Simulation summary

- nitrogen interstitial close to the amorphous SiO2/amorphous InGaZnO4 interface, 1.8 Å into the amorphous InGaZnO4 from interface 2, bonded to 1 Ga + 2 O at charge +3, bonded to 1 In + 1 O + 1 Si + 1 Zn at charge -1, Fermi level at the VBM of amorphous InGaZnO4, against N2 molecules: DFT (r2SCAN) (remark: one site in one model; not converged with the cell's size; not checked against measurements) formation energy for a defect charge of +3 1.09 eV, formation energy for a defect charge of +2 1.45 eV
- hydroxylated α-Al2O3(1-102), with 4.1 terminal OH and 4.1 bridging OH per nm², after adsorbing 4.9 HCl per nm², 1.22 nm² cell: r2SCAN+rVV10 (remark: the starting surface has a lower form) ⟨q_Bader⟩, added H, CN_O = 1 0.62 e, r(H-O), average bond length for added H atoms bonded to 1 O 0.986 angstrom
- diffusion of the Ti vacancy along the Σ11 (113)[1-10] symmetric tilt grain boundary in rock-salt TiN: DFT (r2SCAN) (remark: not checked against measurements) migration barrier along [33-2] 2.51 eV
- monoclinic P21/c Hf0.5Zr0.5O2 co-doped with Y (6.25%) and W (3.12%) on the cation sublattice, zero stress, one Zr15Hf14Y2WO64 special quasirandom structure (SQS): hybrid DFT (HSE06) (remark: not checked against measurements) average high-frequency dielectric constant ε_∞ 4.41
- amorphous InGaZnO4 surface carrying 6.9 × 10¹⁴ OH/cm², gain peak (mostly the bend of OH bonded to Ga and In) in the infrared difference spectrum (after less before, reacting groups only, field normal to the surface, 20 cm-1 line width) of the step O-AlCl2* + H2O → O-AlCl(OH)* + HCl (earlier: AlCl3 monomer binds at O-H and loses Cl as HCl), computational cell 1.2 nm² in area: r2SCAN+rVV10 (remark: such values missed their lab check in r2SCAN+rVV10; one small patch, and a learned potential made the glass; noisy force constants; the product may have lower forms) harmonic frequency 1118 cm-1
- an intermediate of the gas-phase ligand exchange TaH(CH3)3Cl + BH3 → TaH2(CH3)3 + BH2Cl, singlet, with both the old and the new bonds: ωB97X-D3(BJ) r_Ta–Cl (bond cleaved in the reaction) 2.62 angstrom, Ta-Cl MBO (bond broken on reaction) 0.41, r_B–H (bond cleaved in the reaction) 1.26 angstrom, B-H MBO (bond broken on reaction) 0.66, Ta–H distance (bond formed in the reaction) 2.03 angstrom, bond order (Mayer) of the Ta–H bond formed on going from reactants to products 0.30
- a single Cl adatom on Ag(100): r2SCAN+rVV10 minimum adatom–Ag distance at the TS of the lowest-barrier hop 2.52 angstrom, height above the topmost atom of the clean surface at the saddle point of the lowest-barrier hop 2.07 angstrom, Bader charge at the transition state of the lowest-barrier hop -0.59 e, absolute Hirshfeld spin moment of the adatom at the saddle point of the easiest hop 0.00 μ_B
- Pb-substituted Ruddlesden-Popper Sr5Ti4O13 (4 Pb on Sr sites per 2 f.u.), lowest in energy of the arrangements tried, relaxed to σ_ij = 0, P-1 space group: HSE06 on r2SCAN+rVV10 geometries (remark: not checked against measurements) theoretical energy gap 3.14 eV
- Ge(100)-(2×1) slab with one OH at the same end of every dimer in a row and one H at the opposite end, Ti atom (in C9H21O3Ti; bonded to 3 O, and to O of the surface) of the adsorbed product of the step O-H* + Ti(OiPr)4 → O-Ti(OiPr)3* + iPrOH, adsorbed at a surface density of 0.78 × 10¹⁴ per cm²: HSE06 ΔSCF on r2SCAN+rVV10 geometries (remark: not checked against measurements; the product may have lower forms; less sure, as electrons probably drifted into a level that the hole pulls down; less sure for a transition metal in a compound) core-level Ti 2p3/2 binding-energy shift (relative to Ti bonded to 4 O in gaseous Ti(OiPr)4) -0.80 eV
- a-InZnO (In:Zn = 2:1), Zn atom (neighbours O at 1.94, 2.02, 2.06 and 2.10 Å; nearest metal Zn at 2.93 Å; 4.0 Å from the defect) at an O vacancy holding one H (charge 0; as H on metal; the missing O was bonded to 2 In and 2 Zn; nearest metals Zn at 1.8 Å, Zn at 2.1 Å, In at 2.5 Å, In at 2.8 Å and In at 3.1 Å): LAK on r2SCAN geometries (remark: a learned potential made the glass; it may ionize in a larger cell; this form is never the stable one in HSE06) s-channel spin population in the atom's projector augmented-wave sphere 0.005 electrons, p-orbital spin population in the atom's PAW sphere 0.013 electrons, d component of the site-projected spin magnetisation (PAW sphere) 0.012 electrons
- (100) surface of Si0.5Ge0.5, reconstructed p(2×2) with buckled dimers and initially bare, after adsorbing 13.1 O per square nanometre, periodic surface cell, 1.23 nm² in area: r2SCAN+rVV10 (remark: a rebuilt layer, which a real surface needn't reach; one random arrangement of the alloy; this method missed its lab check on level shifts) valence-band maximum (VBM) of the upper half-slab on the absolute vacuum scale -4.75 eV, conduction band edge of the slab's upper half on the absolute (vacuum) scale -3.46 eV
- reconstructed clean m-HfO2(001) surface, subsequently with O exchanged for 2 Cl (2.8 per nm²), recoil ejection of HfCl2 from the surface, 11.56 eV outward normal kick, whole HfCl2 moiety with shared ligands, anchored by 3 Hf-O and 2 Cl-Hf bonds, Hf 2.27 Å below the highest atom, 1.06 nm² cell, 0 K, 1 trajectory: r2SCAN molecular dynamics (remark: may be off, as the trajectory didn't conserve energy well) potential energy gained by the system at time 245.04 fs 8.12 eV, potential energy gained by the system at time 317.03 fs 8.13 eV
- gallium- and gadolinium-codoped wurtzite AlN, with 4.17% and 4.17% of cation sites occupied, respectively, stress-free, one Al44Ga2Gd2N48 SQS, homogeneous ferroelectric reversal along the path through the layered-hexagonal nonpolar reference: DFT-LDA spontaneous polarization P_s (half the switched charge along c) 132.6 μC/cm2
- the gas-phase dissociative ionization e⁻ + MoCl4(thf)2 → MoCl4(thf)⁺ + THF + 2 e⁻, thf: tetrahydrofuran: B2GP-PLYP-D3(BJ)//ωB97X-D3(BJ) (remark: not checked against measurements) E_th (thermochemical, 0 K) 8.62 eV
- the gas-phase reaction Hf(CH3O)(MeCp)2(CH3) + Si(O)(OSiH3)2 → Hf(OSi(OSiH3)2(cyclo[C(CH3)CHCHCHCH]))(CH3O)(MeCp)(CH3), second reactant: a molecular model of a silanone, which is an Si=O; surface modeled: silica: transition-state theory with Eckart tunneling on PW6B95-D3(BJ)//ωB97X-D3(BJ) (remark: not checked against measurements) log10 of the high-pressure-limit rate constant (cm³ molecule⁻¹ s⁻¹) at 100 °C -17.7, log10 of the high-pressure-limit rate constant (cm³ molecule⁻¹ s⁻¹) at 200 °C -17.4, log10 of the high-pressure-limit rate constant (cm³ molecule⁻¹ s⁻¹) at 300 °C -17.1, log10 of the high-pressure-limit rate constant (cm³ molecule⁻¹ s⁻¹) at 400 °C -16.9
- Ba/W co-substituted Pca2₁ HfO2 (Ba on 3.12% of cation sites, W on 3.12% of cation sites), fully relaxed, one Hf30BaWO64 special quasirandom structure (SQS), single-domain, x_1 along the long axis and x_3 along P, with P referenced to fluorite: r2SCAN+rVV10 (remark: not checked against measurements) stiffness coefficient C11 342 GPa, stiffness coefficient C22 389 GPa, stiffness coefficient C33 365 GPa, stiffness coefficient C23 132 GPa, stiffness coefficient C13 98 GPa, stiffness coefficient C12 138 GPa
- Zr_Mo with adjacent adsorbed H in monolayer 2H-MoSe2 without substrate: hybrid DFT (HSE06) (remark: the same atoms are lower as another defect; such sites, shapes and spins missed their lab check) net atomic charge of Zr from Bader analysis, charge state 0 1.77 e, nearest-neighbor H–Se distance in charge state 0 1.57 angstrom, net atomic charge of H from Bader analysis, charge state 0 -0.09 e, total spin magnetisation (q = -1) 0.0 μ_B, nearest-neighbor Zr–H distance in charge state -1 2.05 angstrom, net atomic charge of Zr from Bader analysis, charge state -1 1.75 e
- amorphous In-Ga-Zn oxide (In:Ga:Zn = 5:1:3), Ga atom (bonded to 4 O; 2.62 Å from the defect) at interstitial H (charge -1; as a hydroxyl; nearest metals Zn at 2.6 Å, In at 2.6 Å, Ga at 2.6 Å, Zn at 2.6 Å and Ga at 2.7 Å): HSE06 on r2SCAN geometries (remark: such values missed their lab check; a learned potential made the glass; it may ionize in a larger cell; metals trap two of the electrons, and in HSE06 such forms are almost never as stable as charge +1; includes a lasting rearrangement of the glass) ⁷¹Ga quadrupole coupling C_Q (eQV_zz/h) 10.6 MHz
- gas-phase dissociative ionization e⁻ + PdF(hfac) → Pd(hfac) + F⁺ + 2 e⁻, hfac: hexafluoroacetylacetonato: B2GP-PLYP-D3(BJ)//ωB97X-D3(BJ) (remark: not checked against measurements) E_th (thermochemical, 0 K) 20.45 eV
- bare AlN(10-10), Zr atom (in C9H17N2Zr; bonded to 2 N and 5 C, and to 2 N and Al of the surface) of reacted ZrCp(NMe2)3 (split into C9H17N2Zr (on Al and N) and C2H6N (on Al)), coverage 0.59 per nm²: PBEsol ΔSCF on r2SCAN+rVV10 geometries (remark: not checked against measurements; other products may be lower; less sure, as electrons probably drifted into a level that the hole pulls down; less sure for a transition metal in a compound) Zr 3d5/2 CLS relative to gas-phase ZrCp(NMe2)3 reference (Zr bonded to 3 N and 5 C) 1.24 eV
- clean monoclinic ZrO2(-111) surface, Ti atom (bonded to 4 Cl, and to O of the surface) of intact adsorbed TiCl4, adsorbed at a surface density of 0.75 × 10¹⁴ per cm²: r2SCAN on r2SCAN+rVV10 geometries net Bader charge of the titanium atom in the ground state 2.10 e
- bare m-WO3(001), band of the Mo-O stretch of O bonded to Mo (one mode per cell) at the reacting site after the step MoO2Cl2 → MoO2Cl* + Cl*, computational cell 1.1 nm² in area: rev-vdW-DF2 (remark: not checked against measurements; the product may have lower forms) IR band intensity per simulation cell (electric field along the surface normal) 2.4 km/mol
- the aqueous oxidation of the Ga-N bond of GaCl2(H2O)-NH2 (a cluster model of GaN) by Br2, 3 further explicit waters, etchant at 1 mol/L, multistep oxidation: ωB97M-V/SMD//B3LYP-D4 (remark: this method missed its lab check; the change with temperature is unreliable; a lower path may exist; rough, as its top isn't a saddle; the metal has fewer neighbors than in many solids, so may react far more easily than its film; the metal may hold too few waters; ωB97M-V's barriers on metals are below measured ones) Gibbs energy of activation at 80 °C taken as the largest increase from the reactants or any preceding minimum 97.1 kJ/mol, log10 of the Eyring rate constant per bond (s⁻¹) at 80 °C and 1 M etchant -1.5
- bixbyite In2O3 (Ia-3), Ga on In's site next to a vacancy of In, charge -1, on the In site with 6 O at 2.13 to 2.23 Å, atom: In with 5 O at 2.05 to 2.22 Å, 3.4 Å from the defect: r2SCAN ΔSCF (remark: such values missed their lab check, which had only other elements) In 3d XPS chemical shift vs. the equivalent site in the defect-free crystal -0.22 eV, ΔE_B(In 3d) relative to the perfect-crystal In site average -0.20 eV, initial-state In 3d binding-energy shift with respect to the corresponding site in the pristine crystal -0.17 eV, final-state contribution to the In 3d core-level shift relative to the same site in the perfect crystal -0.05 eV
- β-Si3N4(0001) covered with NH2 (6.0 nm⁻²) and NH (6.0 nm⁻²), band of the scissor of NH2 bonded to Si (mixed with the scissor of NH2 bonded to Hf; 3 modes per cell) at the reacting site before the step N-H* + N-Hf(NH2)3* → (N)2Hf(NH2)2* + NH3 (earlier: HfCl4 binds at N-H and loses Cl as HCl, then NH3 replaces the grafted group's Cl with NH2, releasing HCl (three times)), computational cell 1.5 nm² in area: DFT (PBEsol) (remark: not checked against measurements; rough, from few k-points) IR intensity per cell summed over both in-plane directions 59 km/mol
- (CH3)3CN adsorbed on Al-terminated Al3Ta(110) precovered with 17.2 Al per nm², 1.4 nm² cell: RPBE//rev-vdW-DF2 (remark: the same calculation in rev-vdW-DF2 missed its lab check on clean surfaces) E_form (ref. CH4(g), NH3(g), H2(g)) 2.99 eV, ΔΔE_ads vs. clean surface (positive = weaker binding) -0.35 eV
- the gas-phase protolysis Ti(N(CH3)2)2Cl2 + CH3OH → Ti(N(CH3)2)(CH3O)Cl2 + HN(CH3)2: ωB97X-D3(BJ) length of the newly formed Ti–O bond in the first product 1.74 angstrom, MBO(Ti–O) for the new bond in the first product 1.07, Hirshfeld charge of Ti in the first product 0.49 e, length of the newly formed H–N bond in the second product 1.01 angstrom, MBO of the newly formed H–N bond in product 2 0.98
- dissociation of adsorbed Si2Cl6 into 2 SiCl3* on Si-terminated tetragonal MoSi2(112) precovered with 12.1 F atoms nm⁻², slab area 1.24 × 10⁻¹⁴ cm² per cell: RPBE//rev-vdW-DF2 (remark: the surface itself rearranges; may include a further rebuilding of the surface; the clean surface's value is doubtful; only an estimate, as no saddle converged; it binds differently on the clean surface) transition-state destabilisation relative to the clean surface, both energies referenced to the gas (positive = less stable) 1.54 eV
- polar o-HfO2 with 12.5% of the cations replaced by Ho and 3.12% of the O sites left vacant as compensation, zero stress, one Hf28Ho4O62 special quasirandom structure (SQS): DFT-LDA (remark: not checked against measurements) cell length a 5.188 angstrom, b 5.015 angstrom, c 5.060 angstrom
- a single Ag adatom at an A step (with a square microfacet) of Re(0001): RPBE (remark: the same calculation in r2SCAN+rVV10 missed its lab check on metal adatoms) step-foot adsorption energy, E_ads = E(slab+atom) − E(slab) − E(atom) -2.526 eV
- monoclinic Ga2O3, Ge-for-Ga substitution complexed with a Be-for-Ga substitution (Ge_Ga–Be_Ga), lowest-energy configuration for each charge state: DD-r2SCAN (remark: the supercell may bias an open shell's anisotropy; not checked against measurements) slope of defect formation energy vs. (001) biaxial tensile strain, charge state +1, Fermi level at VBM 159 meV/%, formation energy strain slope, uniaxial tension ∥ [100], q = +1, E_F − E_VBM = 0 25 meV/%
- C54-TiSi2(111) surface step SiH2I2(a) → SiHI2(a) + H(a) (Si-terminated, 10.3 CH3/nm² preadsorbed), slab area 1.36 × 10⁻¹⁴ cm² per cell: RPBE//rev-vdW-DF2 (remark: the layer has a lower arrangement that the search missed; the surface itself rearranges; counts from the reactant's rearranged layer; may include a further rebuilding of the surface; the barrier may be too low, as DFT didn't follow the whole path) transition-state energy referenced to the vapour-phase reactant 2.15 eV